Crystal & Space group & System & Method & Remark & Result \\
\hline
amorphous Si₃₀B₈O₇₂ (borosilicate glass, 4 B : 15 Si) & - & one He atom, at one cell's bottleneck, in a ring of 8 Si, 2 B and 10 O atoms, centred 2.48 Å from the nearest atom of the undisturbed glass, closest contact He to O 2.55 Å, at the transition state & r²SCAN+rVV10 & the glass is a bond-switching model & harmonic wavenumber of the guest with the glass held still (highest mode) 340 cm-1; harmonic wavenumber of the guest with the glass held still (2nd highest mode) 160 cm-1 \\
isolated Au adatom on Cu(100) under 3% biaxial tensile strain & - & - & transition-state theory on RPBE with r²SCAN+rVV10's prefactor & not checked against measurements; the prefactor is assumed, and may be tenfold off & rate per path of exchange with a surface atom (25 °C) 73 s⁻¹; rate per path of exchange with a surface atom (100 °C) 9300 s⁻¹; rate per path of exchange with a surface atom (250 °C) 2.3e+06 s⁻¹; rate per path of exchange with a surface atom (400 °C) 4.9e+07 s⁻¹ \\
NO adsorbed on C₆H₆-precovered Mo(110) with 1.7 C₆H₆ per nm² & - & simulation cell of 1.75 nm² in the surface plane & rev-vdW-DF2 & this method missed its lab check on clean surfaces; the clean surface's cell may differ in width & change in adsorption energy from the clean surface (positive if weaker) -0.14 eV \\
ferroelectric orthorhombic HfO₂ & - & O vacancy next to a C-on-O substitution, charge +1, spin 1/2, on the O site with 4 Hf at a mean 2.18 Å and the O site with 4 Hf at a mean 2.18 Å, about C1 symmetry, nucleus: O with 3 Hf at 2.02 to 2.21 Å, 2.51 Å from the atom with the most spin & hybrid DFT (HSE06) & this charge is never the stable one; the electron may be partly the host's own & net p spin on the atom (in its PAW sphere) 0.060 electrons \\
surface reaction SiCl₂_ads → SiCl_ads + Cl_ads on CoSi₂(110), Co/Si termination & - & - & rev-vdW-DF2 & - & Si-Cl distance in the transition state (breaking bond) 2.61 Å; magnitude of the transition state's imaginary frequency (rigid slab) 107 cm-1; net Bader charge on the adsorbate in the transition state -0.36 e; zero-point correction to the forward barrier -0.03 eV \\
4-atom Al nanocluster on a single-layer 1T-SnS₂ nanosheet & - & lowest total energy among the structures sampled, no cluster-surface reaction & rev-vdW-DF2 & the same calculation in r2SCAN+rVV10 missed its lab check; the intact adatom is only metastable; rests on an intact structure that is metastable against reacting with the surface; the flat form isn't level & binding energy per atom against isolated adatoms (positive if bound) 0.37 eV \\
a-InGaZnO (In:Ga:Zn = 1:3:6) & - & O atom (bonded to 2 Ga and 1 Zn; 3.27 Å from the defect) at interstitial H (charge +1; as a hydroxyl; nearest metals Zn at 2.4 Å, Zn at 2.4 Å, Zn at 2.6 Å, Ga at 2.8 Å and Zn at 2.8 Å) & LAK on r²SCAN geometries & such values missed their lab check; a learned potential made the glass; includes a lasting rearrangement of the glass & quadrupole coupling C_Q of ¹⁷O 4.41 MHz \\
O-covered Ir(111) at a coverage of 5.2 O atoms/nm², starting from the clean surface & - & reaction 1/2 O2(g) → O(surface), lateral cell area of 0.76 nm² & r²SCAN+rVV10 & this method missed its lab check & mean reaction energy (from zero up to this coverage) -1.89 eV; mean reaction energy (from 3.9 per nm² up to this coverage) -1.79 eV \\
PdCl₂ (bulk) & Pnnm & etch reaction PdCl2(s) + THF(g) → PdCl2(THF)(g) & RPBE//r²SCAN+rVV10 & only r2SCAN+rVV10 has a lab check's verdict & overall reaction energy per atom removed 0.75 eV \\
aqueous-phase scission of the silicon–germanium bond in Si(GeH₃)(OH)F-GeH₃ (a molecular model for SiGe) by the HF₂⁻ ion & - & 3 extra explicit H2O, [etchant] = 1 M, associative pathway & ωB97M-V/SMD//B3LYP-D4 & this method missed its lab check; the change with temperature is unreliable; the vibrations don't confirm a saddle; ωB97M-V's barriers for Ge and SiGe are far above those from measured etch rates & Gibbs energy barrier at 80 °C (largest rise from the reactants or any minimum reached first) 45.5 kJ/mol; log10 of the Eyring rate per bond in s⁻¹ (80 °C, 1 mol/L of etchant) 6.1 \\
m-Hf₀.₅Zr₀.₅O₂ (001) slab in vacuum (P21/c, 6 cation layers) & - & Hf and Zr in alternate planes, 2×1 cell, bare, doped with 1 La for Hf and 1 interstitial H per 53 Å² cell, dopants in the middle layers & r²SCAN on r²SCAN+rVV10 geometries & not checked against measurements; its sign can depend on which middle layer the dopants took & change on doping in the vacuum-level step (face with the higher vacuum level before doping minus face with the lower vacuum level before doping) -0.23 eV \\
AlGaSeTe₂ monolayer of the α-In₂Se₃ structure type, stacked Te-Al-Se-Ga-Te upward from the bottom & - & AbBaC polar variant clamped to the reference lattice, the reference being the polar form with tetrahedral metal at the bottom & r²SCAN+rVV10 & not checked against measurements; the gap closes away from the polar form, so it's sensitive to the k-mesh; the polar form is unstable & energy relative to the polar form 9.54 meV per 5-atom cell \\
MoS₂ & - & primary knock-on sulfur atom, 2H, bonded to 3 Mo, 150 atoms at 0 K, r2SCAN+rVV10 lattice, kick [-0.11 -0.89 1 -0.55], 104° off bond, 1.1 Å impact parameter with the S atom 4.7 Å ahead & r²SCAN molecular dynamics & - & farthest excursion of the struck atom (after a recoil of 6.91 eV) 1.92 Å; farthest excursion of the struck atom (after a recoil of 8.29 eV) 2.51 Å; farthest excursion of the struck atom (after a recoil of 9.95 eV) 2.85 Å; farthest excursion of the struck atom (after a recoil of 11.9 eV) 5.06 Å; farthest excursion of the struck atom (after a recoil of 13.1 eV) 4.82 Å; farthest excursion of the struck atom (after a recoil of 14.3 eV) 5.31 Å \\
gas-phase conversion of WH₂(O)F₂ to WH₃(O)F via protonolysis by H₂ with release of HF & - & - & PBE0-D3(BJ)//ωB97X-D3(BJ) & the same calculation in ωB97M-V missed its lab check on transition metals' reaction enthalpies & reaction enthalpy at 298 K 74.0 kJ/mol \\
ordered Hf₀.₅Zr₀.₅O₂ & Pc, No. 7 & Rh-on-Hf substitution, polar orthorhombic phase, Hf and Zr in alternate (001) planes, charge 0, spin 1/2, about C1 symmetry, nucleus: O with 1 Hf at 2.02 Å and 2 Zr at 2.02 to 2.13 Å, 2.81 Å from the atom with the most spin & PBEsol on HSE06 geometries & the sign means little, as η is near 1 & quadrupole coupling eQVzz/h of ¹⁷O 0.75 MHz \\
sapphire (Al₂O₃) & - & Ta-on-Al substitution, +1 charge state, S = 1/2, symmetry close to C1 & PBEsol on HSE06 geometries & - & net spin on all the Al atoms 0.04 electrons; net spin on all the O atoms 0.28 electrons; net spin on all the Ta atoms 0.68 electrons \\